HSE06-D3(BJ)//r2SCAN+rVV10 run on amorphous Si3N4 surface with 4.3 NH2 nm⁻² and 4.3 NH nm⁻², tetraisopropoxohafnium adsorbed on a full inhibitor layer of acetic acid (bound by AcOH + NH2* → C2H3O2* + NH3; 4.3 per nm²), less one molecule per cell,, A = 1.16 nm² per cell (remark: not checked against measurements; crowded by its periodic images; one patch of a glass that a learned potential made; the slab has a lower form) finished: molecular adsorption energy (negative if bound) = -1.29 eV
r2SCAN+rVV10 run on amorphous HfO2 with 6.7 OH per 100 Å² of surface, bis(cyclopentadienyl)dimethylhafnium adsorbed on a full inhibitor layer of (dimethylamino)trimethylsilane (bound by SiMe3(NMe2) + H* → SiC3H9* + C2H7N; 2.5 per nm²), A = 1.19 nm² per cell (remark: not checked against measurements; one patch of a glass that a learned potential made) finished: molecular adsorption energy (negative if bound) = -0.76 eV
RPBE//r2SCAN+rVV10 run on bare Ru(0001), Mo(C6H6)2 adsorbed, 1.01 nm² cell (remark: not checked against measurements; a structure isn't fully relaxed; crowded by its periodic images; the adsorbed molecule has a nearly broken bond) finished: molecular adsorption energy (negative if bound) = -1.23 eV
rev-vdW-DF2//r2SCAN+rVV10 run on amorphous Al2O3 with 7.2 OH per 100 Å² of surface, SiH2Cl2 adsorbed, A = 1.11 nm² per cell (remark: not checked against measurements; includes a surface proton's move; one patch of a glass that a learned potential made; the slab has a lower form) finished: molecular adsorption energy (negative if bound) = -0.94 eV
optB88-vdW//r2SCAN+rVV10 run on amorphous TiO2 with 4.1 OH per 100 Å² of surface, HfCl4 adsorbed on a full inhibitor layer of acetylacetone (enol) (bound by Hacac + OH* → C5H7O2* + H2O; 2.0 per nm²), less one molecule per cell,, A = 1.46 nm² per cell (remark: not checked against measurements; a better pose may have been missed; one patch of a glass that a learned potential made) finished: molecular adsorption energy (negative if bound) = -1.64 eV
rev-vdW-DF2//r2SCAN+rVV10 run on Si(100)-(2×1), with one H on each dimer atom, trimethoxy(propyl)silane adsorbed, 1.18 nm² cell (remark: not checked against measurements) finished: molecular adsorption energy (negative if bound) = -0.50 eV
optB88-vdW//r2SCAN+rVV10 run on bare Cu(111) surface, Si2Cl6 adsorbed on a full inhibitor layer of butanethiol (bound by BuSH → C4H9S* + ½ H2; 6.1 per nm²), A = 1.48 nm² per cell (remark: not checked against measurements) finished: molecular adsorption energy (negative if bound) = -0.56 eV
r2SCAN+rVV10 run on amorphous SiO2 with 4.1 OH per 100 Å² of surface, MoO2Cl2 adsorbed on a full inhibitor layer of benzotriazole (bound by benzotriazole + OH* → C6H4N3* + H2O; 2.1 per nm²), A = 1.45 nm² per cell (remark: not checked against measurements; one patch of a glass that a learned potential made; the slab has a lower form) finished: molecular adsorption energy (negative if bound) = -1.12 eV
rev-vdW-DF2//r2SCAN+rVV10 run on bare Mo(110), tetrakis(dimethylamido)hafnium adsorbed on a full inhibitor layer of trimethoxy(propyl)silane (bound by Si(nPr)(OMe)3 → SiC5H13O2* + CH2O* + ½ H2; 2.0 per nm²), less one molecule per cell,, 1.54 nm² cell (remark: not checked against measurements) finished: molecular adsorption energy (negative if bound) = -0.59 eV
rev-vdW-DF2//r2SCAN+rVV10 run on bare W(110), HfI4 adsorbed on a full inhibitor layer of butylphosphonic acid (bound by BuPO3H2 → PC4H10O3* + ½ H2; 5.4 per nm²), less one molecule per cell,, 1.48 nm² cell (remark: not checked against measurements; the reference layer relaxed to a lower form) finished: molecular adsorption energy (negative if bound) = -0.57 eV
ωB97M-V//r2SCAN+rVV10 run on NH2/NH3-terminated AlN(0001), with NH2 on 3/4 and NH3 on 1/4 of the topmost Al atoms, bis(acetylacetonato)dicarbonylruthenium adsorbed, A = 1.00 nm² per cell (remark: not checked against measurements; crowded by its periodic images; the polar slab has an unscreened field) finished: molecular adsorption energy (negative if bound) = -0.82 eV
rev-vdW-DF2//r2SCAN+rVV10 run on bare TiN(100), (1-ethyl-1,4-cyclohexadiene)(ethylbenzene)ruthenium adsorbed on a full inhibitor layer of butylphosphonic acid (bound by BuPO3H2 → PC4H10O3* + ½ H2; 5.6 per nm²), less one molecule per cell,, 1.78 nm² cell (remark: not checked against measurements; its electronic state is in doubt) finished: molecular adsorption energy (negative if bound) = -0.52 eV